Computed values

DFT (r2SCAN) gives C1 Fe1 Ga1 Mo1 (P-3m1, #164) a V_zz(Ga) of -11.3 ×10²¹ V/m², a η_Q(Ga) of 0.01, a magnitude of C_Q(Ga) of 46.9 MHz and a highest NQR transition frequency for Ga of 23.5 MHz. DFT (r2SCAN) predicts that Fe5 Ni3 (Fmmm, #69) has an atomic volume of 11.4 Å^3/atom. DFT (r2SCAN) gives Te1 Ti3 (Pm-3n, #223) a magnetization M of 0.35 Bohr magnetons per atom. DFT (r2SCAN) predicts that Ag1 La2 Pt4 Si3 (P-4m2, #115) has a Pt–Si nearest-neighbor distance of 2.36 Å, a Pt–Ag nearest-neighbor distance of 2.62 Å and a La–Pt nearest-neighbor distance of 3.22 Å. DFT (r2SCAN) gives B4 Mn2 Ti1 (Immm, #71) an elastic tensor component C44 of 224 GPa, an elastic tensor component C55 of 226 GPa and an elastic tensor component C66 of 242 GPa. DFT (r2SCAN) gives Mg2 Pt9 Ru1 (P4/mmm, #123) a Mg–Pt nearest-neighbor distance of 2.76 Å, a nearest-neighbour Pt–Pt distance of 2.77 Å and a Ru–Pt nearest-neighbor distance of 2.77 Å. DFT (r2SCAN) gives La3 Pt2 (R-3, #148) a N(E_F) with SOC of 0.94 per eV per atom and a cohesive energy per atom with spin-orbit coupling (SOC) of 5.40 eV per atom. DFT (r2SCAN) gives Ag1 Ga2 La1 Rh1 (P4/nmm, #129) a B_0 of 96 GPa. r²SCAN shifted to the HSE06 gap gives K3 O5 Rb1 Sb2 (Cm, #8) a photon energy at which the direct absorption coefficient reaches 1 μm⁻¹ of 4.28 eV, a calculated absorption onset energy minus bandgap of 0.12 eV, a photon energy at which the direct absorption coefficient reaches 10 μm⁻¹ of 4.36 eV, a direct optical absorption coefficient α at λ = 589 nm of 0.00 per μm and a photovoltaic efficiency limit of a 0.5 μm film from direct optical transitions of 0.0 %. r²SCAN+U gives Li1 Mn1 O6 Pu1 (P-31c, #163) a net magnetization of 0.45 T. DFT (r2SCAN) gives Fe3Rh2Ir4 (C2/m) a shear modulus of 135 GPa, an elastic modulus (E) of 346 GPa, a Poisson's ratio σ of 0.28, a density of 15.6 g/cm³, a bulk modulus under hydrostatic loading of 264 GPa and an A_U of 0.67. DFT (r2SCAN) gives Cd1 F8 Hg2 Sr1 (I-4m2, #119) a m*_DOS (electrons) of 0.45 m_e, a N_C (300 K) of 7.6e+18 cm^-3, an energy separation between the two lowest conduction bands of 2.99 eV, a hole effective mass of 5.4 m_e, a hole DOS mass m_dh of 5.4 m_e and a valence band effective density of states N_v at 300 K of 3.2e+20 cm^-3. DFT (r2SCAN) gives Cu1 Ge4 Hf2 (Cmcm, #63) an ε″ (interband, 3 eV) of 19 and an ε″ (interband, 5 eV) of 13. DFT (r2SCAN) predicts that Na2CuMgF6 (P21/c) has a Cu–F nearest-neighbor distance of 1.89 Å, a Mg–F nearest-neighbor distance of 1.96 Å and a Na–F nearest-neighbor distance of 2.27 Å. DFT (r2SCAN) gives Cu1 Li4 Pu3 S8 (R-3m, #166) a calculated band gap of the insulating spin channel of 2.00 eV. DFT (r2SCAN) predicts that O1 S1 Th1 (P4/nmm, #129) has a splitting of the top two valence bands of 0.00 eV. DFT (r2SCAN) predicts that Ba2 Ni1 Sn3 (Fmmm, #69) has a 5p orbital population per Ba atom (occupied states) of 6.0, an E_F-referenced center of mass of the occupied Ba 5p partial DOS of -13.76 eV, a 3d orbital population per Ni atom (occupied states) of 9.0, an E_F-referenced center of mass of the occupied Ni 3d partial DOS of -1.27 eV, a 5s orbital population per Sn atom (occupied states) of 1.6 and an E_F-referenced center of mass of the occupied Sn 5s partial DOS of -7.21 eV. DFT (r2SCAN) gives Ba1 Ni2 S3 (P4₁2₁2, #92) a mean net atomic charge of Ba from Bader analysis of 1.48 e, a mean net atomic charge of Ni from Bader analysis of 0.50 e and a mean net atomic charge of S from Bader analysis of -0.82 e. DFT (r2SCAN) predicts that BaRh2SnGe (I4mm) has a V_zz(Ba) of -11.2 ×10²¹ V/m², a η_Q(Ba) of 0.00, a magnitude of C_Q(Ba) of 63.7 MHz, a highest NQR transition frequency for Ba of 31.8 MHz, a V_zz(Rh) of -0.37 ×10²¹ V/m² and a η_Q(Rh) of 0.08. DFT (r2SCAN) gives Co1 Pd1 Sb1 (P4/nmm, #129) a volume-normalised absorption cross-section of a small spherical particle in water over 400–700 nm of 17 μm²/μm³ and a volume-normalised absorption cross-section of a small spherical particle in water over 700–1350 nm of 4.3 μm²/μm³. DFT (r2SCAN) predicts that Au6 Bi2 Ca1 (P3m1, #156) has a ⟨V_Bader⟩(Ca) of 13.8 Å3, a ⟨V_Bader⟩(Au) of 21.2 Å3 and a ⟨V_Bader⟩(Bi) of 25.8 Å3. r²SCAN+rVV10 gives Ag1 Cl6 Pt1 Rb1 (P312, #149) a splitting of the top two valence bands of 0.00 eV. DFT (r2SCAN) gives Ba2 Ca1 Mg2 O16 Si4 Sr3 (Pm, #6) a mean net atomic charge of Ba from Bader analysis of 1.62 e, a mean net atomic charge of Sr from Bader analysis of 1.62 e, a mean net atomic charge of Ca from Bader analysis of 1.64 e, a mean net atomic charge of Mg from Bader analysis of 1.77 e, a mean net atomic charge of Si from Bader analysis of 3.30 e and a mean net atomic charge of O from Bader analysis of -1.65 e. DFT (r2SCAN) gives the Mössbauer signal from 237Np nuclei in ZnNpF₆·3H₂O (C2/c, #15) an isomer shift (IS) at the Np site relative to NpAl₂ of -5 mm/s.